Computed values

amorphous Si67H25C8 at 2.216 g/cm³ was studied in r²SCAN+rVV10 (remark: a learned potential made the glass; the alloy has partly unmixed; this method failed its lab check; its conductivities tend to be low), where its Allen-Feldman thermal conductivity at 100 K equals 0.385 W/(m·K), its Allen-Feldman thermal conductivity at 150 K equals 0.501 W/(m·K), its Allen-Feldman thermal conductivity at 200 K equals 0.567 W/(m·K), its Allen-Feldman thermal conductivity at 250 K equals 0.607 W/(m·K), its Allen-Feldman thermal conductivity at 400 K equals 0.661 W/(m·K) and its Allen-Feldman thermal conductivity at 500 K equals 0.675 W/(m·K). non-crystalline SiC:H (49 at.% Si, 40 at.% C and 11 at.% H, 2.428 g/cc) was studied in r²SCAN+rVV10 (remark: a learned potential made the glass; this method failed its lab check; its conductivities tend to be low), where its Allen-Feldman thermal conductivity at 100 K equals 0.429 W/(m·K), its Allen-Feldman thermal conductivity at 150 K equals 0.662 W/(m·K), its Allen-Feldman thermal conductivity at 200 K equals 0.825 W/(m·K), its Allen-Feldman thermal conductivity at 250 K equals 0.938 W/(m·K), its Allen-Feldman thermal conductivity at 400 K equals 1.12 W/(m·K) and its Allen-Feldman thermal conductivity at 500 K equals 1.17 W/(m·K).